Computed values

CaGeB2O6 (space group R-3) was studied in derived from r²SCAN and from AFQMC on cohesion (with the RPA's size correction), where its cohesive energy per unit volume (AFQMC) equals 0.608 eV/Å³.

Within derived from r²SCAN and from AFQMC on cohesion (with the RPA's size correction), Be2MgN2 (space group P-3m1) is found to have a cohesive energy per unit volume (AFQMC) of 0.646 eV/Å³.

AlSbO4 (space group I41md) was studied in derived from r²SCAN and from AFQMC on cohesion (with the RPA's size correction), where its cohesive energy per unit volume (AFQMC) equals 0.512 eV/Å³.

AgAsO3 (space group R-3) was studied in derived from r²SCAN and from AFQMC on cohesion (with the RPA's size correction), where its cohesive energy per unit volume (AFQMC) equals 0.326 eV/Å³.